interstitial N at the (114)[1-10] symmetric tilt grain boundary in C11b MoSi2, one solute per 0.81 nm² of boundary area by DFT-PBEsol (remark: not checked against measurements) -> most negative segregation energy from an interstitial site in bulk MoSi2 (negative if segregation is favoured) -2.25 eV
interstitial nitrogen at the coincidence interface joining the (110) face of tetragonal MoSi2 to the tantalum-terminated (0001) face of TaN in the WC structure, most favourable interstitial site, a single solute atom per 0.71 nm², 4:9 in-plane cell ratio, misoriented by 0.1°, TaN strained 2.8%/2.5% by DFT-r2SCAN (remark: not checked against measurements; an idealized interface, with no sites tried inside the TaN) -> ΔE for moving the solute from an interstitial site in bulk MoSi2 to the segregation site (negative = downhill) -4.48 eV
interstitial O at the coincidence interface of tetragonal MoSi2(110) with TiN(001), A = 1.06 nm² per solute, coincidence lattice of 6:12 surface meshes, azimuthal rotation 1.7°, TiN strained by 2.7% and -3.8% by DFT-PBEsol (remark: not checked against measurements; an idealized interface, with no sites tried inside the TiN) -> most negative segregation energy from an interstitial site in bulk MoSi2 (negative if segregation is favoured) -3.17 eV